First-principles data

freestanding HfO₂ membrane with (110) faces and 8 cation layers, derived from the cubic Fm-3m polymorph, 2 H₂O adsorbed on each surface per 36 Å² cell by r2SCAN on r2SCAN+rVV10 geometries (remark: not checked against measurements; the film left that phase as it relaxed, and what it became depends on the search) → excess energy per surface area (mean of both faces, relative to the crystal and free H2O at 0 K) -0.434 J/m², energy relative to the bulk monoclinic (P21/c) phase and free H2O at 0 K 111.7 meV per cation
gaseous 4-MeOC6H4NH2, name: 4-methoxyaniline by ωB97M-V//ωB97X-D3(BJ) (remark: the ion is at best metastable) → C 2p share of the extra electron's orbital in the fragmented anion 64 %, O 2p share of the extra electron's orbital in the fragmented anion 33 %, root-mean-square radius of the extra electron's orbital in the fragmented anion 2.1 Å
CHOH* ⟶ HCO* + H* at the Al-terminated (110) facet of γ-phase TiAl by r2SCAN+rVV10//rev-vdW-DF2 (remark: the same calculation in rev-vdW-DF2 missed its lab check; the slab's lower magnetic state isn't used) → activation barrier from the adsorbed reactant 0.46 eV
clean Si(001)-2×1, strained by −1.5% in its plane, reaction C (adatom) + Si (top layer) → C (top layer) + Si (adatom) (incorporation of an adatom), 2.29 nm² cell by r2SCAN+rVV10 (remark: not checked against measurements) → incorporation energy (negative if favourable) -0.71 eV
electron-impact cracking of SiH₂(OH) gas to SiH(OH)⁺ + H + 2e⁻ by CCSD(T)//ωB97X-D3(BJ) (remark: not checked against measurements) → thermochemical threshold energy at 0 K 11.11 eV
bixbyite In₂O₃, V_O–V_In, charge 0, spin 1/2, on the In site with 6 O at a mean 2.19 Å, about C1 symmetry, nucleus: In with 6 O at 2.11 to 2.22 Å, 4.66 Å from the atom with the most spin by PBEsol on HSE06 geometries (remark: this charge is never the stable one) → quadrupole coupling eQVzz/h of ¹¹⁵In 177 MHz, net spin on the atom (in its Voronoi cell) 0.001 electrons
self-trapped holes (a peroxide at charge +2) in amorphous In-Ga-Zn oxide (In:Ga:Zn = 2:3:1), on atoms within a few Å of an O site at the top of the valence band, originally bonded to Zn at 1.92 Å, Zn at 1.94 Å, In at 2.02 Å, Fermi level at the conduction band minimum, against the perfect film by DFT-r2SCAN (remark: a learned potential made the glass; not checked against measurements, and a related check on crystals missed; one site in one model; the holes would rather be in the valence band) → formation energy (charge +2) 3.50 eV
Ru (space group P63/mmc), I1 stacking fault on (0001) by DFT-r2SCAN (remark: not checked against measurements) → fault energy 353 mJ/m², fault energy before relaxation 404 mJ/m²